Calculated properties

Within HSE06 on r²SCAN geometries, an O atom (bonded to 4 Zn at 1.92 to 2.00 Å) in amorphous oxide of In and Zn in the atomic ratio 1:5 (defect-free, melt-quenched sample 5) (remark: such values missed their lab check; a learned potential made the glass) is found to have a ¹⁷O quadrupolar coupling constant C_Q of -1.63 MHz.